Calculated properties

We ran GGA-PBEsol on cubic GaMn₂Ti (space group Fm3̄m) (remark: doubtful) and found that its bulk modulus is 182 GPa.
When triclinic C₈H₆P₂O₂Te₄ (space group P1̄) (under 1.5 GPa pressure) is calculated with HSE06+D3(BJ), the volume is 13.9 Å³ per atom.
We ran HSE on tetragonal TiTa₃O₈ (space group I4̄2m) and found that its volume is 10.4 Å³ per atom.
When trigonal Bi₁₀NbTiLa₆ (space group P3̄1m) (biaxially strained by -0.5% in the (0001) plane) is calculated with PET-OMAD-S (machine-learned potential), the energy relative to the unstrained cell is 0.465 meV/atom and the mean in-plane stress, positive in tension is -0.527 GPa.
We ran GGA-PBEsol on triclinic WCrZr₁₀ (space group P1̄) (biaxially strained by +0.8% in the (001) plane) and found that its density of states within about 0.4 eV of the Fermi level is 1.367 states/eV per atom, its energy relative to the unstrained cell is 1.329 meV/atom and its mean in-plane stress, positive in tension is 1.234 GPa.
We ran GW (G₀W₀@HSE06) on trigonal La₂Cs₂TeSe₃ (space group P3m1) (biaxially strained by +2% in the (112̄0) plane) and found that its computed band gap is 2.80 eV.
When trigonal SbTeBr (space group P3m1) is calculated with TM, the median energy of the optical transitions is 3.229 eV.
We ran SevenNet-l3i5 (machine-learned potential) on Ti3Ga4 (space group Immm) and found that its bulk modulus is 126 GPa.
When monoclinic Bi₂Te₃O₁₀ (space group C2/c) is calculated with HSE, the computed band gap is 4.00 eV.
When rhombohedral Ni₂BaSi (space group R3m) is calculated with r2SCAN+rVV10 (remark: doubtful), the mean Fermi velocity is 3.531 10⁵ m/s.
We ran Stillinger-Weber (force field) on rhombohedral CdHgSTe (space group R3m) (biaxially strained by -1% in the (0001) plane) and found that its energy relative to the unstrained cell is 1.643 meV/atom and its mean in-plane stress, positive in tension is -0.901 GPa.
When triclinic GaYI₂Cl₂ (space group P1̄) (biaxially strained by -2% in the (001) plane) is calculated with HSE (remark: doubtful), the electron effective mass is 1.16 electron masses.